Calculated properties

At the LAK on r2SCAN geometries level, a Zn atom (bonded to 3 O; to 4 O without the defect; 1.66 Å from the defect) at an O vacancy (charge 0; the missing O was bonded to 2 Ga and 1 Zn; nearest metals Ga at 1.4 Å, Zn at 1.7 Å, Ga at 1.8 Å, Zn at 3.3 Å and Ga at 3.5 Å) in Ga-Zn-O in the amorphous phase (Ga:Zn at. ratio 2:1) (remark: such values missed their lab check; a learned potential made the glass) shows a ⁶⁷Zn NQCC (C_Q) of 14.6 MHz. At the HSE06 on r2SCAN geometries level, a Zn atom (bonded to 4 O; 3.73 Å from the defect) at an O vacancy holding one H (charge -1; as H on metal; the missing O was bonded to 2 Ga and 2 Zn; nearest metals Ga at 1.1 Å, Ga at 1.7 Å, Zn at 2.3 Å, Zn at 2.4 Å and Zn at 3.5 Å) in Ga-Zn-O in the amorphous phase (Ga:Zn at. ratio 1:1) (remark: such values missed their lab check; a learned potential made the glass; metals trap two of the electrons) shows a ⁶⁷Zn NQCC (C_Q) of -15.4 MHz.